formula  space group  system  method  remark  surface energy σ [J m⁻²]  lab value
Nb  Im-3m  (111) surface, 3.8 Å film  PET-MAD-S 1.6 (machine-learned potential)  -  2.5  Nb (Im-3m): mean surface energy = 2.1 J/m² (high temperature, near melting point)
anatase TiO2  I41/amd  (110) surface, 5.3 Å film  DFT-LDA  -  1.3  TiO2 (anatase, I41/amd): mean surface energy = 0.7 J/m²
PtCuAl4  #97  (1 0 0) surface, film thickness 6.0 Å  revPBE  doubtful: it includes the strain energy of another functional's geometry  1.4  -
TaW  Cmmm  (100) surface, 9.7 Å film  DFT (PBE)  -  3.5  -